{"compound": "Th2RuPdSb4", "space_group": "P-4m2", "method": "GGA-PBEsol", "net moment [μB/atom]": 0.00}
{"compound": "rubidium lithium antimonide (RbLi2Sb)", "space_group": "#225", "method": "r2SCAN+rVV10", "net moment [μB/atom]": 0.00}